Formula & Space group & Functional & Formation energy [eV/atom] \\
\hline
AlLiSSe & Pmm2, no. 25 & r2SCAN+rVV10 & -1.3 \\